DFT results

compound & case & theory & remark & energy relative to AbBcBbA BaAcAaB stacking [meV per unit cell] & interlayer spacing between the facing atomic planes [Å] & electrostatic potential step (vacuum above minus below) [mV] & interlayer shear mode of rigid layers [cm-1] & interlayer breathing mode of rigid layers [cm-1] \\
\hline
bilayer of WSiGeN4 (N-Si-N-W-N-Ge-N from the bottom) in AbBcBbA CbBaBbC stacking & sites lettered from the bottom, anions in capitals & DFT-LDA & not checked against measurements & 45.05 & 3.106 & -963.5 & 6.1 & 18.9 \\